Simulation summary

V₃AlH in P4₂/mnm, (311) face by r2SCAN meta-GGA => work function φ 4.12 eV
Ca2(O2)F2 in C2/c by r2SCAN+rVV10 => shear elastic modulus 44 GPa, elastic modulus (E) 115 GPa
As₂Se₃ in Pnma by r2SCAN+rVV10 => shear elastic modulus 10 GPa, elastic modulus (E) 27 GPa; vs measured: As2Se3 (amorphous): shear modulus = 7 GPa (solid-like (unrelaxed) modulus of the glass); As2Se3 (amorphous, glass): Young's modulus = 18.3 GPa
MgBeGeB₅ in Cmce by r2SCAN meta-GGA => shear elastic modulus 111 GPa, elastic modulus (E) 263 GPa
Ba₆ZrO₈ in Fm-3m by DD-r2SCANH with spin-orbit coupling => calculated energy band gap 4.95 eV
monoclinic Ni₃Se₄ by r2SCAN+rVV10 => max. atomic moment 0.83 μ_B, spontaneous magnetization 0.04 T, spin polarization ratio at the Fermi energy (absolute value) 33 %
hexagonal Dy₂O₃ by r2SCAN meta-GGA (remark: 4f levels left out) => calculated energy band gap 4.72 eV; vs measured: Dy2O3 (Ia-3): band gap = 5.0 eV
NiP in P6₃/mmc by r2SCAN meta-GGA => B0 179 GPa